Simulation summary

According to DFT-LDA, a two-dimensional crystal of NbSnTe₄ (remark: doubtful: it includes the strain energy of another functional's geometry) has a formation energy of -0.1 eV per atom.